LDA+U predicts that VMoF6 (R-3) (remark: doubtful: it relaxed to a cell whose proportions differ from the given one's by over 8%) has a largest atomic spin magnetic moment of 2.248 μB.

rVV10 gives CuC4N2H4Cl2 (C2/m) (external pressure of 1.5 GPa) a largest atomic spin magnetic moment of 0.541 μB.

PBEsol+SOC gives scheelite-type GdVO4 a largest atomic spin magnetic moment of 6.744 μB and a largest orbital moment magnitude on any atom of 0.014 μB.

HISS predicts that Pb2MnI6 (P-31m) has a largest atomic spin magnetic moment of 4.753 μB.

B1WC gives Gd3RbK2S6 (C2/m) a largest atomic spin magnetic moment of 6.846 μB.

hybrid DFT (HSE06) predicts that CeCuOSe (P4/nmm) has a largest atomic spin magnetic moment of 0.923 μB.

rev-vdW-DF2 gives Cs2KCuF6 (Fm-3m) a largest atomic spin magnetic moment of 1.074 μB.

DFT-PBEsol predicts that Lu3MoO6 (R-3) (constrained to the Y3MoO6 lattice) has a largest atomic spin magnetic moment of 1.680 μB.